Computed values

When Hf(HBr)(NH)Br₂* dissociation into Hf(NH)Br₂* and HBr* on the Hf/N-terminated HfN(100) surface is calculated with r²SCAN+rVV10//rev-vdW-DF2 (remark: the same calculation in rev-vdW-DF2 missed its lab check; freeing the products takes more than this barrier; a reactant or product has no intact minimum; further bonds break past the saddle), the activation barrier from the adsorbed reactant is 0.14 eV.
We ran r²SCAN on r²SCAN+rVV10 geometries on a surface O atom (bonded to Si, and to Si of the adsorbate; 0.1 Å above the adsorbate-free surface's top heavy atom) beside the adsorbed product of the step O-SiH2(NEt2)* + N2O → O-SiH(NEt2)(OH)* + N2 (earlier: SiH2(NEt2)2 binds at O-H and loses NEt2 as HNEt2) on OH-terminated α-cristobalite SiO₂(101) bearing 4.9 single Si–OH groups per square nanometer (adsorbed at a surface density of 0.61 × 10¹⁴ per cm²) (remark: the product may have lower forms) and found that its Bader charge of O (ground state) is -1.63 e and its Bader charge of O (with the core hole, counting its charge) is -0.91 e.
We ran r²SCAN+rVV10 on wurtzite AlN containing 4.17 at.% gadolinium relative to total cations (zero pressure, single Al₄₆Gd₂N₄₈ SQS realization, uniform (no nucleation or domain walls) switching through the layered hexagonal structure) (remark: this method missed its lab check; real films switch at far lower fields) and found that its intrinsic coercive field from the path's steepest slope (forward) is 31.1 MV/cm and its intrinsic coercive field from the path's steepest slope (backward) is 31.1 MV/cm.
We ran LAK on r²SCAN geometries on an O atom (bonded to 2 In and 2 Ga; 3.16 Å from the defect) at an O vacancy holding one H (charge -1; as H on metal; the missing O was bonded to 2 In and 1 Ga; nearest metals Zn at 1.7 Å, In at 2.0 Å, In at 2.5 Å, Zn at 3.0 Å and Ga at 3.5 Å) in non-crystalline InGaZnO₄ formed by cooling at 270 kelvin per picosecond (remark: such values missed their lab check; a learned potential made the glass; it may ionize in a larger cell; metals trap two of the electrons, and in HSE06 such forms are almost never as stable as charge +1) and found that its quadrupole coupling C_Q of ¹⁷O is 3.08 MHz.